- IrMn2O6 (space group No. 58): r2SCAN+U net moment 0.57 μB/atom
- CPd (space group No. 147): r2SCAN+rVV10 net moment 0.00 μB/atom
- BaBi2Si (space group No. 4): r²SCAN net moment 0.00 μB/atom
- NiPd2Zn (space group No. 225): r²SCAN net moment 0.00 μB/atom
- EuNi3N3 (space group C2/c): r²SCAN net moment 0.00 μB/atom
- BNb (space group No. 141): r²SCAN net moment 0.00 μB/atom
- In2SbSe5 (space group No. 6): r2SCAN+rVV10 net moment 0.00 μB/atom
- LiMnP (space group No. 55): r²SCAN net moment 0.00 μB/atom
- AsBiGa2Sr (space group No. 166): r2SCAN+rVV10 net moment 0.00 μB/atom
- Ba2CrO6Ru (space group No. 186): r²SCAN net moment 0.40 μB/atom
- Lu2Zn2O5 (space group R-3m): r²SCAN net moment 0.00 μB/atom
- Cu5InTe4 (space group No. 111): r2SCAN+rVV10 net moment 0.00 μB/atom
- BaN4OTh3 (space group No. 160): r²SCAN net moment 0.00 μB/atom
- V8Si3O16 (space group P-4m2): r2SCAN+U net moment 0.00 μB/atom
- CaCrSb (space group No. 129): r2SCAN+rVV10 net moment 0.00 μB/atom
- La4Mn3NiO12 (space group No. 2): r2SCAN+U net moment 0.65 μB/atom